DFT results

With r2SCAN meta-GGA, we obtain for Y3O2F5 [Pnma] a nearest neighbours (Y–O) of 2.20 Å and a nearest neighbours (Y–F) of 2.22 Å.
Calculations on MnPaSeS2 [P21/m] with r2SCAN meta-GGA yield a nearest neighbours (Mn–S) of 2.50 Å, a nearest neighbours (Mn–Se) of 2.67 Å and a nearest neighbours (Pa–S) of 2.75 Å.
With r2SCAN+rVV10, we obtain for Cs2CuCmBr6 [Fm-3m] a nearest neighbours (Cu–Br) of 2.65 Å, a nearest neighbours (Cm–Br) of 2.83 Å and a nearest neighbours (Cs–Br) of 3.88 Å.
Calculations on LiSbOS [Pca21] with r2SCAN+rVV10 yield a nearest neighbours (Sb–O) of 1.92 Å, a nearest neighbours (Li–O) of 1.93 Å and a nearest neighbours (Sb–S) of 2.49 Å.
With r2SCAN+rVV10, we obtain for KGdSeS [R3m] a nearest neighbours (Gd–S) of 2.80 Å, a nearest neighbours (Gd–Se) of 2.89 Å and a nearest neighbours (K–S) of 3.20 Å.
With r2SCAN meta-GGA, we obtain for Sc2AuAl [Amm2] a nearest neighbours (Au–Al) of 2.70 Å and a nearest neighbours (Sc–Au) of 2.89 Å.
With r2SCAN+rVV10, we obtain for FrK4Br5 [Immm] a nearest neighbours (K–Br) of 3.23 Å and a nearest neighbours (Fr–Br) of 3.41 Å.
Calculations on NaSrInCl6 [P-31c] with r2SCAN+rVV10 yield a nearest neighbours (In–Cl) of 2.53 Å, a nearest neighbours (Na–Cl) of 2.83 Å and a nearest neighbours (Sr–Cl) of 2.88 Å.
With r2SCAN meta-GGA, we obtain for Sr2AgZnF8 [P-1] a nearest neighbours (Zn–F) of 1.96 Å, a nearest neighbours (Ag–F) of 2.09 Å and a nearest neighbours (Sr–F) of 2.46 Å.
With r2SCAN meta-GGA, we obtain for LaYZn2Ge2 [P63/mmc] a nearest neighbours (Zn–Ge) of 2.47 Å, a nearest neighbours (Y–Ge) of 3.07 Å and a nearest neighbours (La–Zn) of 3.14 Å.
Calculations on KBa3RuO6 [R-3c] with r2SCAN meta-GGA yield a nearest neighbours (Ru–O) of 2.00 Å, a nearest neighbours (K–O) of 2.61 Å and a nearest neighbours (Ba–O) of 2.72 Å.
Calculations on La10Sn3Sb3 [P-62m] with r2SCAN meta-GGA yield a nearest neighbours (La–Sb) of 3.25 Å, a nearest neighbours (La–Sn) of 3.27 Å and a nearest neighbours (La–La) of 3.37 Å.
Calculations on ScCoSi3 [I4mm] with r2SCAN meta-GGA yield a nearest neighbours (Co–Si) of 2.14 Å and a nearest neighbours (Sc–Si) of 2.85 Å.
With r2SCAN+rVV10, we obtain for CuTe2Se2 [C2/c] a nearest neighbours (Cu–Se) of 2.37 Å and a nearest neighbours (Cu–Te) of 2.57 Å.
Calculations on Mg4CoSn [Immm] with r2SCAN meta-GGA yield a nearest neighbours (Co–Co) of 2.39 Å, a nearest neighbours (Mg–Co) of 2.54 Å and a nearest neighbours (Mg–Sn) of 2.92 Å.
Calculations on Cs3PaNp2Se6 [C2/m] with r2SCAN+rVV10 yield a nearest neighbours (Pa–Se) of 2.91 Å, a nearest neighbours (Np–Se) of 2.96 Å and a nearest neighbours (Cs–Se) of 3.56 Å.